Computed values

We ran PBE+D3(BJ) on monoclinic HfS4Sn [C2/m] and found that its volume per atom is 22 A^3/atom.
When monoclinic Pb5S4Se [C2/m] is calculated with DFT (PBE), the volume per atom is 28 A^3/atom.